Q: What does r2SCAN give for Mg8NbSb3N12 in P2?
A: The K_0 is 172 GPa.

Task: estimate the r2SCAN result for CaGa2O4 in P21/m.
Answer: K_0 151 GPa

Q: What does r2SCAN give for AgNb2O6 in Immm?
A: The K_0 is 184 GPa.

Q: What does r2SCAN give for Ti3Al7 in P-4m2?
A: The K_0 is 117 GPa.